| Formula | System | Theory | Remark | Quadrupole coupling C_Q of ¹⁷O [MHz] | Field-gradient asymmetry η |
|---|---|---|---|---|---|
| a-InGaZnO4 (low density, 5.53 g/cc) | O atom (bonded to 1 In, 2 Ga and 1 Zn at 1.94 to 2.23 Å), defect-free, melt-quenched sample 2 | DFT (r2SCAN) | such values missed their lab check; a learned potential made the glass | -3.11 | 0.82 |